{"formula": "Ag₂Ga₅Zn₄", "sg": "C2/m, #12", "xc": "DFT (r2SCAN)", "resistivity times mean free path along worst axis [×10⁻¹⁶ Ω m²]": 21.1}
{"formula": "Na2BaNiH8", "sg": "P-3m1", "xc": "DFT (r2SCAN)", "electron density of states mass [m_e]": 1.2, "effective density of conduction states at 300 K [per cm³]": 3.4e+19, "distance to the next conduction band [eV]": 1.51, "hole mass [m_e]": 0.73, "hole density of states mass [m_e]": 1.1, "effective density of valence states at 300 K [per cm³]": 2.8e+19}
{"formula": "FFeK₂S₂", "sg": "P-3m1, #164", "xc": "DFT (r2SCAN)", "formation energy [eV per atom]": -1.52}
{"formula": "KSe₃Sn", "sg": "P-1, #2", "xc": "r2SCAN+rVV10", "mean Bader charge (K) [e]": 0.84, "mean Bader charge (Sn) [e]": 1.33, "mean Bader charge (Se) [e]": -0.72}
{"formula": "FeMnTi₂", "sg": "P4/mmm, #123", "xc": "DFT (r2SCAN)", "mean interband ε2 from 800 to 2500 nm": 30}
{"formula": "C₁₄H₈Cl₂N₂O", "sg": "P-1, #2", "xc": "r2SCAN+rVV10", "mean Bader basin volume (C) [Å³]": 9.8, "mean Bader basin volume (H) [Å³]": 6.1, "mean Bader basin volume (O) [Å³]": 13.1, "mean Bader basin volume (N) [Å³]": 15.0, "mean Bader basin volume (Cl) [Å³]": 29.0}
{"formula": "As₄Cu₃F₆O₆", "sg": "Cm, #8", "xc": "DFT (r2SCAN)", "volume [Å³ per atom]": 13.0}
{"formula": "CuGaZn₃", "sg": "Cmcm, #63", "xc": "DFT (r2SCAN)", "elastic constant (C11) [GPa]": 165, "elastic constant (C12) [GPa]": 78.6, "elastic constant (C13) [GPa]": 81.6, "elastic constant (C22) [GPa]": 181, "elastic constant (C23) [GPa]": 54.6, "elastic constant (C33) [GPa]": 98.3}
{"formula": "BaSnF₄ (barium tetrafluorostannate)", "sg": "Cmcm, #63", "xc": "hybrid DFT (HSE06)", "theoretical band gap [eV]": 4.28}
{"formula": "La2CoCu", "sg": "P4/mmm", "xc": "DFT (r2SCAN)", "reflectance (450 nm) [%]": 55, "reflectance (550 nm) [%]": 52, "reflectance (633 nm) [%]": 45, "reflectance (650 nm) [%]": 46}
{"formula": "SrPd2ZnAl", "sg": "I-4m2", "xc": "DFT (r2SCAN)", "mean Bader basin volume (Sr) [Å³]": 18.7, "mean Bader basin volume (Pd) [Å³]": 27.6, "mean Bader basin volume (Zn) [Å³]": 15.6, "mean Bader basin volume (Al) [Å³]": 10.5}
{"formula": "AlCu₄Ga₃Y₂", "sg": "P-4m2, #115", "xc": "DFT (r2SCAN)", "states at the Fermi level per eV per atom of its element (Y 4d)": 0.86, "states at the Fermi level per eV per atom of its element (Cu 3d)": 0.13, "states at the Fermi level per eV per atom of its element (Ga 4s)": 0.039, "states at the Fermi level per eV per atom of its element (Ga 4p)": 0.48, "states at the Fermi level per eV per atom of its element (Al 3p)": 0.34}
{"formula": "Bi₃Pr₅", "sg": "P6₃/mcm, #193", "xc": "r2SCAN+rVV10", "wavelength (dip in reflectance) [nm]": 560, "reflectance (dip in reflectance) [%]": 36}
{"formula": "As₄Pd₄Zr₃", "sg": "Pm, #6", "xc": "DFT (r2SCAN)", "states at the Fermi level [per eV per atom]": 0.11}
{"formula": "CsO₆Te₂", "sg": "Fd-3m, #227", "xc": "DFT (r2SCAN)", "plasmonic quality −ε1/ε2 at 633 nm": 0.50, "sunlight absorbed by an opaque piece [%]": 66, "daylight through a 10 nm film [%]": 95, "mean interband ε2 from 800 to 2500 nm": 11}
{"formula": "alpha-bismuth selenide", "xc": "r2SCAN+rVV10", "distance to the next valence band [eV]": 1.09}